{"formula": "NH* + O* → OH* + N* on the aluminum-terminated (10-11) surface of Ni₂Al₃", "xc": "r2SCAN+rVV10//rev-vdW-DF2", "remark": "not checked against measurements", "ΔrE for separately adsorbed species [eV]": 0.26}
{"formula": "amorphous SiBCN with 8% H (modelled as Si28B24N54C8H10)", "case": "reaction Si-C + CH3OH → Si-OCH3 + H-C of one molecule with one Si-C bond, at one 1.93 Å bond picked for a low transition state, with the attacked Si bonded to 3 N and 1 C, and the leaving C to 2 B and 2 Si at angles of 95°, 112° and 129° to the bond", "xc": "rev-vdW-DF2 on r2SCAN+rVV10 geometries", "remark": "the same calculation in r2SCAN+rVV10 missed its lab check on reaction energies; the glass is a bond-switching model; other bonds change too; this glass's gap and easiest reactions may be those of defects", "ΔrE relative to the infinitely separated molecule and glass, negative if exoergic [eV]": 0.08}